Calculated properties

Formula; Space group; Theory; Wavenumber of the lowest-lying optical phonon at the Brillouin zone centre (negative if imaginary) [cm⁻¹]
Mo₃Ta; Pm3̄m, cubic; PBEsol; 104.2
WAlCO; P3m1, trigonal; PET-OMAD-S (machine-learned potential); 81.91